A neutral arsenic vacancy (VAs) (site 1 of 3) in Al4As3Bi (P3m1, #156) (32-atom supercell) was studied in SCAN, where its calculated gap between the highest occupied and lowest unoccupied levels equals 0.000 eV.

Cd substituting for Al (site 2 of 3) in InAl3O6 (R3) (1 in 12) was studied in r2SCAN+D3(BJ), where its calculated largest energy gap near the Fermi level equals 3.874 eV and its calculated gap between the highest occupied and lowest unoccupied levels equals 0.000 eV.